DFT (r2SCAN) gives a Ba₄LaO(BO₃)₃(010) slab (space group Cm, #8) (remark: perhaps lowered by a distortion) a γ_surf of 0.88 J/m^2. DFT (r2SCAN) predicts that AgMgVO₄ (space group Pnma, #62) has a r2SCAN high-frequency relative permittivity of 4.35. r²SCAN, with independent particles predicts that manganese tetraboride (space group P2₁/c, #14) (gap: HSE06, wavelength: 365, period: 100, width: 30, height: 150) has an index of refraction of the film at 365 nm of 3.32 and a 365 nm k value of the film of 2.37. r²SCAN+rVV10 predicts that SrCa₅O₆ (space group C2/m, #12) has a shear modulus of 78 GPa and a Young's modulus of 191 GPa. an optimally tuned hybrid (PBE-based) gives α-Sr2V2O7 (space group P-1) a tuned short-range exact-exchange mixing parameter of 23.3 % and a position variance ⟨r²⟩ − ⟨r⟩² of the tuning Wannier function of 1.04 Å². r²SCAN+rVV10 gives PbPr₃Te₂ (space group Immm, #71) an E_form of -1.47 eV atom⁻¹. DFT (PBEsol) predicts that LuGe₂ (space group Cmcm, #63) has a bulk modulus B of 84 GPa. DFT (r2SCAN) predicts that ZrFe₃Ge₂ (space group P6₃/mmc, #194) has a volume per atom of 14.6 Å^3/atom. r²SCAN+rVV10 predicts that a Hg₈Bi(111̄) slab (space group P1̄, #2) has a γ_surf of 0.50 J/m^2. Boltzmann equation in r²SCAN predicts that CdZn₂O₃ (space group Cmc2₁, #36) (temperature: 300, grain: 20) has a directionally averaged lattice thermal conductivity κL at 300 K from the r2SCAN phonon BTE of 11.56 W/m-K, a r2SCAN BTE phonon thermal conductivity κph in the direction of poorest heat conduction at 300 K of 10.29 W/m-K, a ratio of maximum to minimum directional lattice thermal conductivity at 300 K from the Boltzmann transport equation with the r2SCAN functional of 1.32, a r2SCAN Boltzmann-equation mean phonon linewidth relative to frequency at 300 K of 1.20 %, an off-diagonal share of the lattice thermal conductivity at 300 K from r2SCAN Boltzmann transport of 2.00 % and an average lattice thermal conductivity at 300 K for a grain size of 20 nm (r2SCAN) of 3.94 W/m-K. DFT (r2SCAN) gives MgRu2Sb (space group Fm-3m) a r2SCAN resistivity of a square wire of width 8 nm at 300 K of 15.2 μΩ-cm. r²SCAN+rVV10 predicts that In2Te (space group P-3m1) has a bulk modulus B of 31 GPa. r²SCAN+U predicts that melilite-type Ba₂MnSi₂O₇ has a theoretical density of 4.40 g/cm^3 and a signed distance to the hull of all other phases (positive above) of -25 meV/atom. DFT (r2SCAN) predicts that NdTbS₃ (space group Pnma, #62) (remark: 4f levels left out) has a calculated Eg^dir of 1.05 eV. hybrid DFT (HSE06) gives MgCdSi₂As₄ (space group I4̄, #82) a calculated band gap of 1.87 eV. Meep, on r²SCAN+U gives copper metavanadate (space group P1̄, #2) (gap: own, wavelength: 193, period: 100, width: 30, height: 150) a wire-grid polarizer extinction ratio at 193 nm of 23.8 dB and a WGP transmission T (λ = 193 nm) of 28 %.